Simulation summary

Compound; Symmetry; Case; Functional; Remark; Result; measured
amorphous 4:2:3 indium-gallium-zinc oxide; -; "O atom (bonded to 2 In, 1 Ga and 1 Zn; 3.20 Å from the defect) at an O vacancy holding one H (charge +1; as H on metal; the missing O was bonded to 1 In, 1 Ga and 1 Zn; nearest metals Ga at 1.9 Å, Zn at 2.3 Å, In at 2.6 Å, Zn at 3.0 Å and In at 3.5 Å)"; DFT (r2SCAN); "such values missed their lab check; a learned potential made the glass; the sign means little, as η is near 1"; "quadrupole coupling C_Q of ¹⁷O 2.96 MHz; field-gradient asymmetry η 0.91"; -
amorphous SiO2 surface bearing 4.1 OH groups per nm²; -; "reaction [CH3O3S]* + Hf(NMe2)4 → NMe2* + [CH3O3S]Hf(NMe2)3 (Hf(NMe2)4 = tetrakis(dimethylamido)hafnium) at a full inhibitor layer of methanesulfonic acid (bound by MeSO3H + OH* → CH3SO3* + H2O; 3.4 per nm²), 1.45 nm² surface unit cell, gas-phase pressure of 10 Pa"; transition-state theory on ωB97M-V//r2SCAN+rVV10; "not checked against measurements; an unconfirmed saddle; one patch of a glass that a learned potential made; the separated products may be too high; the slab has a lower form; with estimated vibrations"; "log10 of the net rate per site in s⁻¹, ignoring competing reactions (150 °C) -1.4; log10 of the net rate per site in s⁻¹, ignoring competing reactions (250 °C) -2.2; log10 of the net rate per site in s⁻¹, ignoring competing reactions (350 °C) -2.6"; -
Mo; Im-3m; (210) surface, unreconstructed, vicinal to (110); LDA on rescaled PBEsol geometries; not checked against measurements; surface energy 3.58 J/m2; Mo (bcc, Im-3m): mean surface energy = 2.2 J/m²
surface-bound SiBr3Cl on silicon-terminated tetragonal MoSi2(112); -; -; optB88-vdW//rev-vdW-DF2; the same calculation in rev-vdW-DF2 missed its lab check on binding energies; "harmonic free energy of adsorption at 10 Pa (200 °C) 0.67 eV; harmonic free energy of adsorption at 10 Pa (300 °C) 0.93 eV; harmonic free energy of adsorption at 10 Pa (400 °C) 1.18 eV"; -
non-crystalline Si3N4 with 4.3 surface NH2 and 4.3 surface NH per square nanometer; -; "reaction N-H* + HfCl4 → N-HfCl3* + HCl at a full inhibitor layer of hexafluoroacetylacetone (enol) (bound by Hhfac + NH2* → C5HO2F6* + NH3; 1.7 per nm²), A = 1.16 nm² per cell"; rev-vdW-DF2//r2SCAN+rVV10; "not checked against measurements; its edge-sharing tetrahedra may be unusually reactive; one patch of a glass that a learned potential made; the slab has a lower form"; "transition-state energy (relative to the separated reactants) 1.07 eV; activation barrier (from the adsorbed state) 1.62 eV; shift of the transition-state energy by the inhibitor (inhibited less uninhibited surface, each at its best site) 2.14 eV; reaction energy (from the separated reactants to the adsorbed products) 0.80 eV; reaction energy (from the separated reactants to the separated products) 0.38 eV"; -
Ga9Rh2; Pc; r2SCAN-optimized geometry with lattice parameters b < a < c; r2SCAN + Boltzmann transport with a constant mean free path; "this method missed its lab check; the bands' parts of the mean Hall coefficient nearly cancel, so unequal scattering could change even its sign"; ordinary weak-field Hall coefficient at 295 K (negative if electron-like) (averaged over directions) -0.711 ×10⁻¹⁰ m³/C; -
hydroxylated (-111)-oriented monoclinic HfO2 surface with 2.3 × 10¹⁴ terminal and 2.3 × 10¹⁴ bridging OH per cm²; -; band of the antisymmetric C-H stretch of CH3 bonded to Si (6 modes per cell) at the reacting site after the step O-H* + SiMe3(NMe2) → O-SiMe3* + HNMe2, in-plane cell area of 1.3 nm²; rev-vdW-DF2; the product may have lower forms; mean length of the stretching bonds 1.103 Å; -
N2 on unpassivated, bare Ir(111); -; non-dissociative adsorption, θ = 0.98 nm⁻²; r2SCAN+rVV10; -; "net Bader charge on the adsorbate -0.16 e; work function change on adsorption -0.10 eV"; -
amorphous 1:4:1 indium-gallium-zinc oxide; -; "Ga atom (neighbours O at 1.86, 1.91, 1.92, 1.94 and 1.98 Å; nearest metal Zn at 2.74 Å; 4.76 Å from the defect) at an O vacancy holding one H (charge 0; as H on metal; the missing O was bonded to 1 In and 3 Ga; nearest metals Ga at 1.8 Å, Ga at 2.0 Å, Ga at 2.4 Å, In at 2.5 Å and Ga at 3.3 Å)"; DFT (r2SCAN); "not checked against measurements; a learned potential made the glass; this method's Ga and In couplings were 30 to 70% too small in two measured radicals; the isotropic part lacks core polarization; this form is never the stable one in HSE06"; "isotropic ⁶⁹Ga hyperfine coupling 48.9 MHz; principal ⁶⁹Ga hyperfine value (smallest in size) 45.9 MHz; principal ⁶⁹Ga hyperfine value (middle in size) 46.5 MHz; principal ⁶⁹Ga hyperfine value (largest in size) 54.4 MHz"; -
amorphous 3:2:1 indium-gallium-zinc oxide; -; "H atom (neighbours Ga at 1.67 Å (which has 4 O), Ga at 1.70 Å (4 O); nearest O at 2.23 and 2.38 Å) at an O vacancy holding one H (charge -1; as H on metal; the missing O was bonded to 2 In and 2 Ga; nearest metals Ga at 2.0 Å, In at 2.1 Å, In at 2.2 Å, Ga at 2.2 Å and In at 3.5 Å)"; DFT (r2SCAN); "such values missed their lab check, which had only other elements; a learned potential made the glass; metals trap two of the electrons, and in HSE06 such forms are almost never as stable as charge +1"; "quadrupole coupling C_Q of ²H 0.060 MHz; field-gradient asymmetry η 0.74"; -
an isolated pair of neutral Ag and Hf atoms; -; lowest electronic state found; scalar-relativistic r2SCAN; -; "highest occupied orbital energy (1.5 Å apart) -3.72 eV; highest occupied orbital energy (1.6 Å apart) -3.55 eV; highest occupied orbital energy (1.8 Å apart) -3.36 eV; highest occupied orbital energy (2 Å apart) -3.37 eV; highest occupied orbital energy (2.2 Å apart) -3.43 eV; highest occupied orbital energy (2.4 Å apart) -3.77 eV"; -
H-covered 4H-SiC(0001) with bilayer steps, apart from the reacting sites; -; reaction SiH2(g) + CH3* → CH2(SiH3)* (insertion in a surface bond) at a surface C atom at a step's edge, with an H-terminated C neighbour, 2.62 nm² supercell; transition-state theory on rev-vdW-DF2//r2SCAN+rVV10; "not checked against measurements; a structure isn't fully relaxed"; "log10 of the rate of crossing the barrier in s⁻¹ (from the gas at 1 Torr, per free site, 1100 °C) 1.2; log10 of the rate of crossing the barrier in s⁻¹ (from the gas at 1 Torr, per free site, 1350 °C) 1.5; log10 of the rate of crossing the barrier in s⁻¹ (from the gas at 1 Torr, per free site, 1600 °C) 1.8"; -
adsorption structure of RuO4 on bare, non-hydroxylated α-MoO3(010); -; non-dissociative adsorption, θ = 0.77 nm⁻²; r2SCAN+rVV10; -; "deformation energy of the surface 0.02 eV; deformation energy of the adsorbate 0.00 eV; interaction energy of the deformed adsorbate and surface -0.42 eV; nonlocal dispersion term of the adsorption energy -0.25 eV; zero-point energy change on adsorption 0.02 eV; highest harmonic wavenumber of the adsorbate 988 cm-1"; -
one W atom on free-standing monolayer InSe with one Se vacancy in the upper face; -; -; RPBE on r2SCAN+rVV10 geometries; "not checked against measurements; may not be converged; a trap on the path costs more to leave; from below, a trap on the path costs more to leave; the highest hop lies on one face, not in the crossing; assumes that the spin changes freely; leaving the opening costs more"; "barrier to pass through the sheet from where it lands (from above) 0.39 eV; barrier to pass through the sheet from where it lands (from below) 0.15 eV"; -
rutile GeO2; P42/mnm; interstitial H, charge +1, Cs symmetry, local vibrational mode: the highest of 4, mainly a stretch of O-H; PBEsol at r2SCAN's lattice; rough, as the stretch pulls hard on its neighbours; harmonic wavenumber 2959 cm-1; -
cadmium telluride; F-43m; slip by 1/2[1-10] on the (111) plane, shuffle set, n = 10×10²⁰ cm⁻³; LDA on r2SCAN geometries; not checked against measurements; unstable stacking fault energy (relaxed only along the normal) 339 mJ/m²; -
Si substituting for C close to the interface between SiO2 and 4H-SiC(1-100); -; 0.2 Å from interface 1 in a-SiO2, coordinated by 1 O and 3 Si; TASK; "one site in one model; the same calculation in HSE06 missed its lab check"; transition level above valence band of 4H-SiC (+1/0) 0.27 eV; -
the aqueous half-reaction [Mo(OH)4(H2O)2] + H⁺ + e⁻ ⇌ [Mo(OH)3(H2O)3]; -; -; r2SCAN-D4/SMD//B3LYP-D4 with no outer waters; "the same calculation in ωB97M-V/SMD missed its lab check; the method's mean absolute error on like measurements is 0.26 V"; standard reduction potential vs SHE -0.78 V; -
electron-impact ion-pair formation from gas-phase CoOF giving CoO⁺ and F⁻; -; -; PBE0-D3(BJ)//ωB97X-D3(BJ); not checked against measurements; thermochemical threshold energy at 0 K 10.38 eV; -
amorphous InGaZnO4 (a-InGaZnO4); -; "Zn atom (bonded to 4 O; 2.37 Å from the defect) at an O vacancy holding two H (charge +2; as one H on metal and a hydroxyl; the missing O was bonded to 1 In, 1 Ga and 1 Zn; nearest metals Ga at 1.8 Å, In at 2.4 Å, Zn at 2.5 Å, Zn at 3.0 Å and Ga at 3.6 Å)"; LAK on r2SCAN geometries; "such values missed their lab check; a learned potential made the glass; the sign means little, as η is near 1"; quadrupole coupling C_Q of ⁶⁷Zn -41.6 MHz; -
gaseous AlCl(NH3); -; name: amminechloroaluminium; ωB97X-D3(BJ); -; "zero-point energy 1.063 eV; lowest harmonic wavenumber 85 cm-1; highest harmonic wavenumber 3614 cm-1"; -
CH3CH(CH3)OH adsorbed on Ru(0001); -; -; detailed balance with unit sticking on rev-vdW-DF2; this method missed its lab check on binding energies; "log10 of the desorption rate constant in s⁻¹ (200 °C) 7.3; log10 of the desorption rate constant in s⁻¹ (300 °C) 8.9; log10 of the desorption rate constant in s⁻¹ (400 °C) 9.9"; -
reaction Al(CH3CH(CH2)CH3)* + H* → Al* + CH3CH(CH3)CH3* on Al-terminated θ-CuAl2(001); -; -; harmonic transition-state theory on rev-vdW-DF2; "this method missed its lab check on barriers; a lower minimum lies just before the saddle"; "log10 of the forward rate constant in s⁻¹ (200 °C, per site at unit coverages) -1.3; log10 of the forward rate constant in s⁻¹ (300 °C, per site at unit coverages) 1.1; log10 of the forward rate constant in s⁻¹ (400 °C, per site at unit coverages) 2.8"; -
the reaction Ta(NH)F2* → TaF2* + NH* on N-terminated ε-TaN(10-11); -; -; harmonic transition-state theory on rev-vdW-DF2; "this method missed its lab check on barriers; the saddle has no imaginary mode on a rigid slab"; "log10 of the forward rate constant in s⁻¹ (200 °C) 5.4; log10 of the forward rate constant in s⁻¹ (300 °C) 6.7; log10 of the forward rate constant in s⁻¹ (400 °C) 7.6; log10 of the backward rate constant in s⁻¹ (300 °C, per site at unit coverages) 8.0"; -